Simulation summary

When Ta substituting for Al in rhombohedral BiAlO3 (R3c) (1 in 8) is calculated with HSEsol, the theoretical widest gap near the Fermi level is 2.293 eV.